| Crystal | System | Functional | Remark | E_b = [n E_adatom/slab − E_cluster/slab − (n − 1) E_slab]/n [eV] | ΔE for detaching one adatom to infinite separation on the surface [eV] | Average binding energy per atom of the supported cluster, free-atom reference (positive = bound) [eV] |
|---|---|---|---|---|---|---|
| In_3 on clean RuAl(110) | minimum-energy configuration found, non-reacted with the surface | r2SCAN+rVV10 | this method missed its lab check; the program warned about an electronic state; the slab's magnetism may be an artefact | 0.04 | 0.05 | 3.56 |